Crystal	System	Theory	Remark	Core-electron binding energy shift ΔCEBE of In 3d from the In mean in the defect-free film [eV]
low-density amorphous structure of InGaZnO4 at 4.75 grams per cubic centimetre	In atom (with a share of the trapped electrons; neighbours O at 2.06, 2.08 and 2.15 Å; nearest metal In at 2.77 Å; 2.06 Å from the defect) at an O vacancy holding one H (charge -1; as H on metal; the missing O was bonded to 2 In and 1 Zn; nearest metals In at 2.1 Å, In at 2.1 Å, Zn at 2.2 Å, Zn at 2.7 Å and Zn at 3.6 Å)	LAK ΔSCF on r²SCAN geometries	not checked against measurements; a learned potential made the glass; metals trap two of the electrons, and in HSE06 such forms are almost never as stable as charge +1; without the cell's charged background, about 0.2 eV higher per unit of positive charge	-0.09